According to GFN1-xTB (tight binding), Bi4SeSTe4 [C2/m, no. 12] (C2/m order with 100% unlike pairs) has a G_VRH of 22.20 GPa, an E_Hill of 58.94 GPa, a frequency of the highest optical mode at Γ in the computed cell of 242.5 cm⁻¹, a relative energy E_rel (reference: Pm ordering) of 4.670 meV/atom and a Poisson's ratio ν_H in the Hill approximation of 0.328.
According to EAM (force field), NiPtCu3 [Imm2, no. 44] has a G_VRH of 56.91 GPa, an E_Hill of 152.3 GPa, a Poisson's ratio ν_H in the Hill approximation of 0.338, a longitudinal sound speed in the polycrystalline material of 4.307 km/s, an aggregate shear-wave velocity V_S of 2.129 km/s and a Debye temperature from elastic wave velocities of 312.9 K.
According to MACE-MPA-0 (machine-learned potential), Pd2AgSb [P4/mmm, no. 123] has a G_VRH of 21.83 GPa, an E_Hill of 61.40 GPa, a c11 of 167.8 GPa, a c12 of 64.43 GPa, a c13 of 102.8 GPa and a c33 of 115.8 GPa.
According to MACE-MPA-0 (machine-learned potential), NiRu6Al [P4/mmm, no. 123] has a G_VRH of 108.7 GPa, an E_Hill of 286.8 GPa, a c11 of 356.4 GPa, a c12 of 213.5 GPa, a c13 of 215.9 GPa and a c33 of 375.1 GPa.
At the PET-OMat-S+D3(BJ) (machine-learned potential) level, LiCd2GaSe3S [P1, no. 1] shows a G_VRH of 15.55 GPa, an E_Hill of 41.76 GPa, a frequency of the highest optical mode at Γ in the computed cell of 433.9 cm⁻¹, an E − E(Cm order, 67% unlike pairs) of 19.01 meV/atom, a Poisson's ratio ν_H in the Hill approximation of 0.343 and a longitudinal sound speed in the polycrystalline material of 3.686 km/s.
According to WC, AuBi3O6 [P2/m, no. 10] has a G_VRH of 32.45 GPa, an E_Hill of 87.71 GPa, a Poisson's ratio ν_H in the Hill approximation of 0.351, a longitudinal sound speed in the polycrystalline material of 3.780 km/s and an aggregate shear-wave velocity V_S of 1.809 km/s.
According to r2SCAN, Ag2MgZrSeS3 [Pm, no. 6] has a G_VRH of 20.20 GPa, an E_Hill of 52.74 GPa, a Poisson's ratio ν_H in the Hill approximation of 0.306, a longitudinal sound speed in the polycrystalline material of 3.881 km/s and an aggregate shear-wave velocity V_S of 2.053 km/s.
According to PBEsol, LuScCu2O2Se2 [P4mm] has a G_VRH of 34.61 GPa, an E_Hill of 92.93 GPa, a c11 of 195.4 GPa, a c12 of 65.96 GPa and a c13 of 63.04 GPa.
At the PET-OMat-S (machine-learned potential) level, Ga3AlNAs3 [P3m1] shows a G_VRH of 32.07 GPa, an E_Hill of 83.40 GPa, a c11 of 105.7 GPa, a c12 of 58.71 GPa, a c13 of 35.48 GPa and a c33 of 158.4 GPa.
According to EAM (force field), Ni3CoPt4 [C2/m, no. 12] has a G_VRH of 58.76 GPa, an E_Hill of 161.8 GPa, a Poisson's ratio ν_H in the Hill approximation of 0.377, a longitudinal sound speed in the polycrystalline material of 4.227 km/s, an aggregate shear-wave velocity V_S of 1.880 km/s and a Debye temperature from elastic wave velocities of 270.9 K.
At the PET-OMAD-S (machine-learned potential) level, TiV2C2 [R-3m, no. 166] shows a G_VRH of 112.9 GPa, an E_Hill of 289.1 GPa, a c11 of 420.8 GPa, a c12 of 103.0 GPa, a c13 of 128.4 GPa and a c33 of 407.9 GPa.
At the PET-OMat-S (machine-learned potential) level, Mn4P3 [C2/m, no. 12] shows a G_VRH of 74.51 GPa, an E_Hill of 188.7 GPa, a Poisson's ratio ν_H in the Hill approximation of 0.266, a longitudinal sound speed in the polycrystalline material of 6.155 km/s, an aggregate shear-wave velocity V_S of 3.475 km/s and a Debye temperature from elastic wave velocities of 502.4 K.
According to PET-OMAD-S (machine-learned potential), YSc2As3 [I4/mmm, no. 139] has a G_VRH of 50.44 GPa, an E_Hill of 126.6 GPa, a c11 of 148.7 GPa, a c12 of 79.34 GPa, a c13 of 29.00 GPa and a c33 of 201.2 GPa.
At the r2SCAN level, CaSiSeO6 [P312, no. 149] shows a G_VRH of 79.95 GPa, an E_Hill of 201.8 GPa, a c11 of 353.1 GPa, a c12 of 123.6 GPa and a c13 of 61.48 GPa.
According to MACE-MPA-0 (machine-learned potential), Ca2Cu2CoO2S2 [I4/mmm, no. 139] (remark: doubtful: it relaxed to a cell whose proportions differ from the given one's by over 8%) has a G_VRH of 44.25 GPa, an E_Hill of 112.4 GPa, a c11 of 176.4 GPa, a c12 of 69.39 GPa, a c13 of 43.49 GPa and a c33 of 103.5 GPa.
At the PET-OMAD-S (machine-learned potential) level, AgBGe4N4 [P-43m, no. 215] (remark: doubtful: the cell is unstable against strain in DFT) shows a G_VRH of 2.85 GPa, an E_Hill of 8.33 GPa, a c11 of 35.07 GPa, a c12 of 32.58 GPa, a c44 of 4.91 GPa and a Poisson's ratio ν_H in the Hill approximation of 0.459.
At the MACE-MPA-0 (machine-learned potential) level, Hf3Cr2C2N3 [R3m, no. 160] shows a G_VRH of 149.4 GPa, an E_Hill of 370.1 GPa, a c11 of 448.3 GPa, a c12 of 160.9 GPa, a c13 of 128.7 GPa and a c33 of 397.1 GPa.
At the MACE-MPA-0 (machine-learned potential) level, Fe7Ni [Pmmm] shows a G_VRH of 85.12 GPa, an E_Hill of 222.7 GPa, a Poisson's ratio ν_H in the Hill approximation of 0.308, a longitudinal sound speed in the polycrystalline material of 6.244 km/s, an aggregate shear-wave velocity V_S of 3.288 km/s and a Debye temperature from elastic wave velocities of 480.1 K.
According to PET-OMat-S (machine-learned potential), Ba5Mg6 [P-6m2, no. 187] has a G_VRH of 5.89 GPa, an E_Hill of 15.67 GPa, a c11 of 22.99 GPa, a c12 of 11.76 GPa, a c13 of 9.17 GPa and a c33 of 32.61 GPa.
According to LDA, alpha-oxygen (O) (started as C2/c) has a G_VRH of 2.60 GPa, an E_Hill of 7.08 GPa, a maximum site-projected spin moment of 1.000 μ_B, an energy per atom referenced to the C2/m structure of 0.04 meV/atom and a Poisson's ratio ν_H in the Hill approximation of 0.359.
According to rev-vdW-DF2, Se2Te [C2, no. 5] has a G_VRH of 19.12 GPa, an E_Hill of 47.20 GPa and a Poisson's ratio ν_H in the Hill approximation of 0.234.
According to PET-MAD-S 1.6 (machine-learned potential), MgZn4S4Se [Imm2] has a G_VRH of 30.20 GPa, an E_Hill of 79.05 GPa, a Poisson's ratio ν_H in the Hill approximation of 0.309, a longitudinal sound speed in the polycrystalline material of 5.264 km/s, an aggregate shear-wave velocity V_S of 2.769 km/s and a Debye temperature from elastic wave velocities of 335.3 K.
At the Stillinger-Weber (force field) level, Cd7HgS7Se [R3m, no. 160] shows a G_VRH of 37.65 GPa, an E_Hill of 93.45 GPa, a c11 of 113.2 GPa, a c12 of 34.68 GPa, a c13 of 31.88 GPa and a c33 of 117.9 GPa.
At the EAM (force field) level, Co8Ag [I4/mmm, no. 139] shows a G_VRH of 53.40 GPa, an E_Hill of 144.3 GPa, a c11 of 252.8 GPa, a c12 of 89.48 GPa, a c13 of 144.4 GPa and a c33 of 194.1 GPa.